Relaxed structures from a DFT study of these cases, among others:
- a bilayer of GaSe-type GaInS2 (S-Ga-In-S from the bottom) on SnS2 in AbC AbbA stacking; sites lettered from the bottom, anions in capitals, strained to a common lattice
- a bilayer of GaSe-type GaInS2 (S-Ga-In-S from the bottom) on SnS2 in AbC BccB stacking; sites lettered from the bottom, anions in capitals, strained to a common lattice
- a bilayer of GaSe-type GaInS2 (S-Ga-In-S from the bottom) on SnS2 midway between AbC AbbA and AbC BccB stacking; sites lettered from the bottom, anions in capitals, strained to a common lattice
- a bilayer of GaSe-type GaInS2 (S-Ga-In-S from the bottom) on SnS2 in AbC CaaC stacking; sites lettered from the bottom, anions in capitals, strained to a common lattice
- a bilayer of GaSe-type GaInS2 (S-Ga-In-S from the bottom) on SnS2 sliding from AbC AbbA to AbC BccB stacking; sites lettered from the bottom, anions in capitals, strained to a common lattice
- a bilayer of GaSe-type GaInS2 (S-Ga-In-S from the bottom) on SnS2 with its upper layer shifted 1/6 of the cell's long diagonal from AbC CaaC stacking; sites lettered from the bottom, anions in capitals, strained to a common lattice
- a bilayer of GaSe-type GaInS2 (S-Ga-In-S from the bottom) on SnS2 with its upper layer shifted 5/12 of the cell's long diagonal from AbC CaaC stacking; sites lettered from the bottom, anions in capitals, strained to a common lattice
- a bilayer of GaSe-type GaInS2 (S-Ga-In-S from the bottom) on SnS2 with its upper layer shifted 7/12 of the cell's long diagonal from AbC CaaC stacking; sites lettered from the bottom, anions in capitals, strained to a common lattice

They can include metastable forms, forms that only their symmetry keeps from distorting, and reference structures, such as a clean host or a free molecule. Many lattices were held, and may come from another functional.

A free-standing sheet (2 S and 1 Sn atoms), relaxed in r2SCAN+rVV10:
3
Lattice="3.1888 -1.8411 0 3.1888 1.8411 0 0 0 17" pbc="T T F"
S 0 0 7.042
Sn 2.126 0 8.5
S 4.252 0 9.958

A free-standing sheet (1 Ga, 1 In and 2 S atoms), relaxed in r2SCAN+rVV10:
4
Lattice="3.1888 -1.8411 0 3.1888 1.8411 0 0 0 19" pbc="T T F"
S 0 0 7.035
Ga 2.126 0 8.07
In 2.126 0 10.687
S 0 0 11.968

A free-standing sheet (1 Ga, 1 In, 4 S and 1 Sn atoms), relaxed in r2SCAN+rVV10:
7
Lattice="3.1888 -1.8411 0 3.1888 1.8411 0 0 0 26" pbc="T T F"
S 0 0 7.156
Sn 2.126 0 8.614
S 4.252 0 10.073
S 4.252 0 13.876
Ga 0 0 14.911
In 0 0 17.528
S 4.252 0 18.809

A free-standing sheet (1 Ga, 1 In, 4 S and 1 Sn atoms), relaxed in r2SCAN+rVV10 with the layers' lateral shift held:
7
Lattice="3.1888 -1.8411 0 3.1888 1.8411 0 0 0 26" pbc="T T F"
S 0.006 0 7.318
Sn 2.129 0 8.777
S 4.243 0 10.236
S 5.332 0 13.735
Ga 1.075 0 14.768
In 1.048 0 17.386
S 5.3 0 18.666

A free-standing sheet (1 Ga, 1 In, 4 S and 1 Sn atoms), relaxed in r2SCAN+rVV10:
7
Lattice="3.1888 -1.8411 0 3.1888 1.8411 0 0 0 26" pbc="T T F"
S 0 0 7.518
Sn 2.126 0 8.976
S 4.252 0 10.435
S 0 0 13.518
Ga 2.126 0 14.551
In 2.126 0 17.169
S 0 0 18.449

A free-standing sheet (1 Ga, 1 In, 4 S and 1 Sn atoms), relaxed in r2SCAN+rVV10 with the layers' lateral shift held:
7
Lattice="3.1888 -1.8411 0 3.1888 1.8411 0 0 0 26" pbc="T T F"
S 6.374 0 7.486
Sn 2.123 0 8.944
S 4.258 0 10.403
S 0.525 0 13.56
Ga 2.654 0 14.593
In 2.662 0 17.211
S 0.537 0 18.491

A free-standing sheet (1 Ga, 1 In, 4 S and 1 Sn atoms), relaxed in r2SCAN+rVV10 with the layers' lateral shift held:
7
Lattice="3.1888 -1.8411 0 3.1888 1.8411 0 0 0 26" pbc="T T F"
S 6.375 0 7.453
Sn 2.124 0 8.911
S 4.256 0 10.37
S 1.065 0 13.591
Ga 3.193 0 14.623
In 3.185 0 17.241
S 1.06 0 18.521

A free-standing sheet (1 Ga, 1 In, 4 S and 1 Sn atoms), relaxed in r2SCAN+rVV10 with the layers' lateral shift held:
7
Lattice="3.1888 -1.8411 0 3.1888 1.8411 0 0 0 26" pbc="T T F"
S 0 0 7.479
Sn 2.126 0 8.937
S 4.251 0 10.395
S 1.604 0 13.566
Ga 3.729 0 14.598
In 3.711 0 17.216
S 1.585 0 18.496

A free-standing sheet (1 Ga, 1 In, 4 S and 1 Sn atoms), relaxed in r2SCAN+rVV10:
7
Lattice="3.1888 -1.8411 0 3.1888 1.8411 0 0 0 26" pbc="T T F"
S 0 0 7.506
Sn 2.126 0 8.963
S 4.252 0 10.422
S 2.126 0 13.528
Ga 4.252 0 14.56
In 4.252 0 17.178
S 2.126 0 18.458

A free-standing sheet (1 Ga, 1 In, 4 S and 1 Sn atoms), relaxed in r2SCAN+rVV10 with the layers' lateral shift held:
7
Lattice="3.1888 -1.8411 0 3.1888 1.8411 0 0 0 26" pbc="T T F"
S 6.373 0 7.318
Sn 2.123 0 8.776
S 4.259 0 10.235
S 3.169 0 13.735
Ga 5.298 0 14.769
In 5.333 0 17.386
S 3.207 0 18.667

A free-standing sheet (2 S and 1 Sn atoms), relaxed in rev-vdW-DF2:
3
Lattice="3.2083 -1.8523 0 3.2083 1.8523 0 0 0 17" pbc="T T F"
S 0 0 7.023
Sn 2.139 0 8.5
S 4.278 0 9.977

A free-standing sheet (1 Ga, 1 In and 2 S atoms), relaxed in rev-vdW-DF2:
4
Lattice="3.2083 -1.8523 0 3.2083 1.8523 0 0 0 19" pbc="T T F"
S 0 0 7.011
Ga 2.139 0 8.064
In 2.139 0 10.696
S 0 0 11.991

A free-standing sheet (1 Ga, 1 In, 4 S and 1 Sn atoms), relaxed in rev-vdW-DF2:
7
Lattice="3.2083 -1.8523 0 3.2083 1.8523 0 0 0 26" pbc="T T F"
S 0 0 7.163
Sn 2.139 0 8.64
S 4.278 0 10.119
S 4.278 0 13.833
Ga 0 0 14.886
In 0 0 17.518
S 4.278 0 18.814

A free-standing sheet (1 Ga, 1 In, 4 S and 1 Sn atoms), relaxed in rev-vdW-DF2 with the layers' lateral shift held:
7
Lattice="3.2083 -1.8523 0 3.2083 1.8523 0 0 0 26" pbc="T T F"
S 0.007 0 7.319
Sn 2.143 0 8.796
S 4.267 0 10.276
S 5.366 0 13.695
Ga 1.083 0 14.748
In 1.054 0 17.381
S 5.331 0 18.677

A free-standing sheet (1 Ga, 1 In, 4 S and 1 Sn atoms), relaxed in rev-vdW-DF2:
7
Lattice="3.2083 -1.8523 0 3.2083 1.8523 0 0 0 26" pbc="T T F"
S 0 0 7.541
Sn 2.139 0 9.018
S 4.278 0 10.497
S 0 0 13.46
Ga 2.139 0 14.513
In 2.139 0 17.146
S 0 0 18.442

A free-standing sheet (1 Ga, 1 In, 4 S and 1 Sn atoms), relaxed in rev-vdW-DF2 with the layers' lateral shift held:
7
Lattice="3.2083 -1.8523 0 3.2083 1.8523 0 0 0 26" pbc="T T F"
S 6.411 0 7.503
Sn 2.136 0 8.979
S 4.287 0 10.459
S 0.527 0 13.507
Ga 2.669 0 14.56
In 2.68 0 17.193
S 0.541 0 18.489

A free-standing sheet (1 Ga, 1 In, 4 S and 1 Sn atoms), relaxed in rev-vdW-DF2 with the layers' lateral shift held:
7
Lattice="3.2083 -1.8523 0 3.2083 1.8523 0 0 0 26" pbc="T T F"
S 6.413 0 7.457
Sn 2.137 0 8.934
S 4.283 0 10.413
S 1.071 0 13.548
Ga 3.212 0 14.6
In 3.206 0 17.233
S 1.067 0 18.529

A free-standing sheet (1 Ga, 1 In, 4 S and 1 Sn atoms), relaxed in rev-vdW-DF2 with the layers' lateral shift held:
7
Lattice="3.2083 -1.8523 0 3.2083 1.8523 0 0 0 26" pbc="T T F"
S 0 0 7.478
Sn 2.139 0 8.954
S 4.277 0 10.433
S 1.615 0 13.527
Ga 3.753 0 14.578
In 3.733 0 17.211
S 1.594 0 18.507

A free-standing sheet (1 Ga, 1 In, 4 S and 1 Sn atoms), relaxed in rev-vdW-DF2:
7
Lattice="3.2083 -1.8523 0 3.2083 1.8523 0 0 0 26" pbc="T T F"
S 0 0 7.502
Sn 2.139 0 8.977
S 4.278 0 10.456
S 2.139 0 13.491
Ga 4.278 0 14.543
In 4.278 0 17.176
S 2.139 0 18.471

A free-standing sheet (1 Ga, 1 In, 4 S and 1 Sn atoms), relaxed in rev-vdW-DF2 with the layers' lateral shift held:
7
Lattice="3.2083 -1.8523 0 3.2083 1.8523 0 0 0 26" pbc="T T F"
S 6.412 0 7.316
Sn 2.136 0 8.793
S 4.286 0 10.272
S 3.188 0 13.698
Ga 5.331 0 14.751
In 5.365 0 17.383
S 3.226 0 18.679

A free-standing sheet (2 S and 1 Sn atoms), relaxed in optB86b-vdW:
3
Lattice="3.201 -1.8481 0 3.201 1.8481 0 0 0 17" pbc="T T F"
S 0 0 7.022
Sn 2.134 0 8.5
S 4.268 0 9.978

A free-standing sheet (1 Ga, 1 In and 2 S atoms), relaxed in optB86b-vdW:
4
Lattice="3.201 -1.8481 0 3.201 1.8481 0 0 0 19" pbc="T T F"
S 0 0 7.01
Ga 2.134 0 8.065
In 2.134 0 10.692
S 0 0 11.992

A free-standing sheet (1 Ga, 1 In, 4 S and 1 Sn atoms), relaxed in optB86b-vdW:
7
Lattice="3.201 -1.8481 0 3.201 1.8481 0 0 0 26" pbc="T T F"
S 0 0 7.166
Sn 2.134 0 8.644
S 4.268 0 10.125
S 4.268 0 13.829
Ga 0 0 14.885
In 0 0 17.512
S 4.268 0 18.812

A free-standing sheet (1 Ga, 1 In, 4 S and 1 Sn atoms), relaxed in optB86b-vdW with the layers' lateral shift held:
7
Lattice="3.201 -1.8481 0 3.201 1.8481 0 0 0 26" pbc="T T F"
S 0.007 0 7.319
Sn 2.138 0 8.798
S 4.257 0 10.278
S 5.355 0 13.694
Ga 1.081 0 14.75
In 1.05 0 17.377
S 5.318 0 18.677

A free-standing sheet (1 Ga, 1 In, 4 S and 1 Sn atoms), relaxed in optB86b-vdW:
7
Lattice="3.201 -1.8481 0 3.201 1.8481 0 0 0 26" pbc="T T F"
S 0 0 7.533
Sn 2.134 0 9.011
S 4.268 0 10.491
S 0 0 13.466
Ga 2.134 0 14.52
In 2.134 0 17.149
S 0 0 18.449

A free-standing sheet (1 Ga, 1 In, 4 S and 1 Sn atoms), relaxed in optB86b-vdW with the layers' lateral shift held:
7
Lattice="3.201 -1.8481 0 3.201 1.8481 0 0 0 26" pbc="T T F"
S 6.396 0 7.497
Sn 2.131 0 8.975
S 4.277 0 10.455
S 0.525 0 13.511
Ga 2.663 0 14.566
In 2.674 0 17.194
S 0.54 0 18.494

A free-standing sheet (1 Ga, 1 In, 4 S and 1 Sn atoms), relaxed in optB86b-vdW with the layers' lateral shift held:
7
Lattice="3.201 -1.8481 0 3.201 1.8481 0 0 0 26" pbc="T T F"
S 6.398 0 7.453
Sn 2.132 0 8.931
S 4.273 0 10.411
S 1.069 0 13.55
Ga 3.205 0 14.605
In 3.198 0 17.233
S 1.065 0 18.533

A free-standing sheet (1 Ga, 1 In, 4 S and 1 Sn atoms), relaxed in optB86b-vdW with the layers' lateral shift held:
7
Lattice="3.201 -1.8481 0 3.201 1.8481 0 0 0 26" pbc="T T F"
S 0 0 7.474
Sn 2.134 0 8.952
S 4.268 0 10.432
S 1.611 0 13.529
Ga 3.744 0 14.583
In 3.724 0 17.211
S 1.591 0 18.511

A free-standing sheet (1 Ga, 1 In, 4 S and 1 Sn atoms), relaxed in optB86b-vdW:
7
Lattice="3.201 -1.8481 0 3.201 1.8481 0 0 0 26" pbc="T T F"
S 0 0 7.501
Sn 2.134 0 8.978
S 4.268 0 10.458
S 2.134 0 13.491
Ga 4.268 0 14.545
In 4.268 0 17.173
S 2.134 0 18.473

A free-standing sheet (1 Ga, 1 In, 4 S and 1 Sn atoms), relaxed in optB86b-vdW with the layers' lateral shift held:
7
Lattice="3.201 -1.8481 0 3.201 1.8481 0 0 0 26" pbc="T T F"
S 6.397 0 7.316
Sn 2.131 0 8.794
S 4.276 0 10.275
S 3.18 0 13.697
Ga 5.318 0 14.752
In 5.354 0 17.379
S 3.22 0 18.679

A free-standing sheet (2 S and 1 Sn atoms), relaxed in LDA:
3
Lattice="3.1522 -1.8199 0 3.1522 1.8199 0 0 0 17" pbc="T T F"
S 0 0 7.037
Sn 2.101 0 8.5
S 4.203 0 9.963

A free-standing sheet (1 Ga, 1 In and 2 S atoms), relaxed in LDA:
4
Lattice="3.1522 -1.8199 0 3.1522 1.8199 0 0 0 19" pbc="T T F"
S 0 0 7.051
Ga 2.101 0 8.088
In 2.101 0 10.668
S 0 0 11.951

A free-standing sheet (1 Ga, 1 In, 4 S and 1 Sn atoms), relaxed in LDA:
7
Lattice="3.1522 -1.8199 0 3.1522 1.8199 0 0 0 26" pbc="T T F"
S 0 0 7.241
Sn 2.101 0 8.704
S 4.203 0 10.169
S 4.203 0 13.841
Ga 0 0 14.879
In 0 0 17.459
S 4.203 0 18.742

A free-standing sheet (1 Ga, 1 In, 4 S and 1 Sn atoms), relaxed in LDA with the layers' lateral shift held:
7
Lattice="3.1522 -1.8199 0 3.1522 1.8199 0 0 0 26" pbc="T T F"
S 0.006 0 7.408
Sn 2.105 0 8.871
S 4.194 0 10.338
S 5.267 0 13.695
Ga 1.061 0 14.733
In 1.039 0 17.314
S 5.242 0 18.597

A free-standing sheet (1 Ga, 1 In, 4 S and 1 Sn atoms), relaxed in LDA:
7
Lattice="3.1522 -1.8199 0 3.1522 1.8199 0 0 0 26" pbc="T T F"
S 0 0 7.678
Sn 2.101 0 9.141
S 4.203 0 10.609
S 0 0 13.426
Ga 2.101 0 14.464
In 2.101 0 17.046
S 0 0 18.329

A free-standing sheet (1 Ga, 1 In, 4 S and 1 Sn atoms), relaxed in LDA with the layers' lateral shift held:
7
Lattice="3.1522 -1.8199 0 3.1522 1.8199 0 0 0 26" pbc="T T F"
S 6.298 0 7.627
Sn 2.098 0 9.09
S 4.213 0 10.558
S 0.519 0 13.482
Ga 2.624 0 14.52
In 2.632 0 17.101
S 0.53 0 18.384

A free-standing sheet (1 Ga, 1 In, 4 S and 1 Sn atoms), relaxed in LDA with the layers' lateral shift held:
7
Lattice="3.1522 -1.8199 0 3.1522 1.8199 0 0 0 26" pbc="T T F"
S 6.3 0 7.579
Sn 2.1 0 9.042
S 4.209 0 10.509
S 1.055 0 13.525
Ga 3.158 0 14.562
In 3.147 0 17.144
S 1.046 0 18.426

A free-standing sheet (1 Ga, 1 In, 4 S and 1 Sn atoms), relaxed in LDA with the layers' lateral shift held:
7
Lattice="3.1522 -1.8199 0 3.1522 1.8199 0 0 0 26" pbc="T T F"
S 0 0 7.605
Sn 2.102 0 9.067
S 4.203 0 10.534
S 1.588 0 13.5
Ga 3.689 0 14.537
In 3.666 0 17.118
S 1.565 0 18.401

A free-standing sheet (1 Ga, 1 In, 4 S and 1 Sn atoms), relaxed in LDA:
7
Lattice="3.1522 -1.8199 0 3.1522 1.8199 0 0 0 26" pbc="T T F"
S 0 0 7.634
Sn 2.101 0 9.096
S 4.203 0 10.563
S 2.101 0 13.461
Ga 4.203 0 14.498
In 4.203 0 17.079
S 2.101 0 18.362

A free-standing sheet (1 Ga, 1 In, 4 S and 1 Sn atoms), relaxed in LDA with the layers' lateral shift held:
7
Lattice="3.1522 -1.8199 0 3.1522 1.8199 0 0 0 26" pbc="T T F"
S 6.301 0 7.408
Sn 2.099 0 8.87
S 4.209 0 10.337
S 3.136 0 13.696
Ga 5.241 0 14.734
In 5.268 0 17.314
S 3.167 0 18.597

A free-standing sheet (1 Ga, 1 In, 4 S and 1 Sn atoms), relaxed in r2SCAN+rVV10 with the layers' lateral shift held:
7
Lattice="3.1888 -1.8411 0 3.1888 1.8411 0 0 0 26" pbc="T T F"
S 3.187 1.835 7.399
Sn 2.125 -0.003 8.857
S 4.254 0.009 10.317
S 1.066 0.441 13.653
Ga 3.193 0.446 14.686
In 3.185 0.477 17.304
S 1.059 0.477 18.584
